Calculated properties

At the r2SCAN with independent particles and HSE06's gap, where absorption reaches 1 per μm level, BaYAuTe3 (Cmcm) (gap: HSE06, wavelength: 589, thickness: 500) (remark: by direct transitions alone, 0.67 eV above the indirect gap) shows a photon energy at which absorption reaches 1 per μm of 1.90 eV.
According to r2SCAN with independent particles and HSE06's gap, where absorption reaches 1 per μm, LiBaYTe3 (Cmcm) (gap: HSE06, wavelength: 589, thickness: 500) (remark: by direct transitions alone, 0.63 eV above the indirect gap) has a photon energy at which absorption reaches 1 per μm of 2.23 eV.